First-principles data

Q: What does HSE06 on r2SCAN geometries give for a Zn atom (bonded to 4 O; 3.06 Å from the defect) at an O vacancy (charge +2; the missing O was bonded to 2 In and 2 Zn; nearest metals In at 2.4 Å, Zn at 2.5 Å, Zn at 2.7 Å, In at 2.8 Å and Zn at 2.9 Å) in amorphous indium-zinc oxide (1:2 In:Zn) (remark: such values missed their lab check; a learned potential made the glass; includes a lasting rearrangement of the glass)?
A: The C_Q (e²qQ/h) of ⁶⁷Zn is 11.4 MHz.

Q: What does HSE06 on r2SCAN geometries give for a Zn atom (bonded to 4 O; 3.00 Å from the defect) at an O vacancy (charge +2; the missing O was bonded to 4 Zn; nearest metals Zn at 2.1 Å, Zn at 2.4 Å, Zn at 2.6 Å, Zn at 3.0 Å and Ga at 3.2 Å) in amorphous gallium-zinc oxide (1:5 Ga:Zn) (remark: such values missed their lab check; a learned potential made the glass; includes a lasting rearrangement of the glass; the sign means little, as η is near 1)?
A: The C_Q (e²qQ/h) of ⁶⁷Zn is -24.5 MHz.

Task: estimate the LAK on r2SCAN geometries result for a Zn atom (bonded to 4 O; to 5 O without the defect; 2.56 Å from the defect) at an O vacancy holding two H (charge +2; as one H on metal and a hydroxyl; the missing O was bonded to 4 Zn; nearest metals Zn at 1.7 Å, Zn at 2.0 Å, Zn at 2.2 Å, Zn at 2.6 Å and In at 3.1 Å) in amorphous indium-zinc oxide (1:5 In:Zn) (remark: such values missed their lab check; a learned potential made the glass; includes a lasting rearrangement of the glass).
Answer: C_Q (e²qQ/h) of ⁶⁷Zn -23.4 MHz

Q: What does LAK on r2SCAN geometries give for a Zn atom (bonded to 4 O; to 5 O without the defect; 2.22 Å from the defect) at an O vacancy holding one H (charge +1; as H on metal; the missing O was bonded to 4 Zn; nearest metals Zn at 1.7 Å, Zn at 2.0 Å, Zn at 2.2 Å, Zn at 2.7 Å and Zn at 3.2 Å) in amorphous gallium-zinc oxide (1:2 Ga:Zn) (remark: such values missed their lab check; a learned potential made the glass)?
A: The C_Q (e²qQ/h) of ⁶⁷Zn is 43.3 MHz.